Ca6PtAg [Amm2] by HSE06 -> theoretical band gap 0.0 eV
V2PdGa [P4/mmm] by r2SCAN+SOC -> volume 14 Å³/atom
Al2P2Se5S [Cm] by r2SCAN+D3(BJ) -> density 3.569 g/cm³, mean distance to the nearest neighbour 2.340 Å, lattice constant a 16.98 Å, lattice constant b 3.418 Å, lattice constant c 10.03 Å, β of the conventional cell 119.8 °
Rb2SBr6 [Fm-3m] by HSE06 -> theoretical band gap 2.4 eV
BaPbSe2 [P63/mmc] by PBEsol -> energy of formation -1.3 eV/atom
NaLiSeO4 [I-4] by LDA (remark: doubtful: it relaxed to a cell whose proportions differ from the given one's by over 8%; without LO-TO splitting) -> top optical phonon 774 cm-1
full-Heusler ScPd2Sn by LDA -> density of states within about 0.2 eV of the Fermi level 0.492 states/eV per atom, mean Fermi velocity 4.925 10⁵ m/s
Cs2PtF4Cl2 [I4/mmm] by MN12-SX -> theoretical smallest direct gap 3.829 eV